{"compound": "amorphous InGaZnO4 (a-InGaZnO4)", "system": "O atom (bonded to 2 In and 1 Ga at 1.86 to 2.14 Å), quenched, defect-free, sample ID 1", "method": "LAK on r2SCAN geometries", "remark": "such values missed their lab check; a learned potential made the glass; the sign means little, as η is near 1", "NQCC C_Q for ¹⁷O [MHz]": 3.52}
{"compound": "amorphous phase of In-Ga-Zn-O with 1:1:4 cation stoichiometry", "system": "O atom (bonded to 1 In and 2 Ga; 2.99 Å from the defect) at interstitial H (charge -1; as a hydroxyl; nearest metals Ga at 2.5 Å, In at 2.5 Å, In at 2.6 Å, In at 2.7 Å and Zn at 2.8 Å)", "method": "HSE06 on r2SCAN geometries", "remark": "such values missed their lab check; a learned potential made the glass; it may ionize in a larger cell; metals trap two of the electrons, and in HSE06 such forms are almost never as stable as charge +1; includes a lasting rearrangement of the glass", "NQCC C_Q for ¹⁷O [MHz]": 5.22}
{"compound": "amorphous indium-zinc oxide (1:3 In:Zn)", "system": "O atom (bonded to 4 In; 3.81 Å from the defect) at interstitial H (charge -1; as H on metal; nearest metals Zn at 1.6 Å, Zn at 1.9 Å, In at 2.9 Å, Zn at 3.0 Å and Zn at 3.0 Å)", "method": "LAK on r2SCAN geometries", "remark": "such values missed their lab check; a learned potential made the glass; usually not the lowest form at this charge", "NQCC C_Q for ¹⁷O [MHz]": -1.72}
{"compound": "amorphous phase of In-Ga-Zn-O with 1:3:2 cation stoichiometry", "system": "O atom (of a hydroxyl; neighbours Ga at 1.97 Å (which has 4 O), Zn at 2.00 Å (4 O), Zn at 2.08 Å (4 O); H at 1.013 Å; 1.01 Å from the defect) at interstitial H (charge +1; as a hydroxyl; nearest metals Ga at 2.5 Å, Zn at 2.6 Å, Zn at 2.6 Å, Zn at 2.7 Å and Zn at 2.7 Å)", "method": "HSE06 on r2SCAN geometries", "remark": "such values missed their lab check; a learned potential made the glass; the sign means little, as η is near 1", "NQCC C_Q for ¹⁷O [MHz]": -3.56, "asymmetry parameter η of the electric field gradient tensor": 0.93}